Computed values

| crystal | case | method | remark | net Bader charge per area of the C [e/nm²] |
|---|---|---|---|---|
| junction of two bcc W(110) electrodes separated by C at 3.5 atoms per nm² | sequence from the lowest layer up, close-packed atomic rows parallel to each other | r2SCAN meta-GGA | an idealized interface | -6.0 |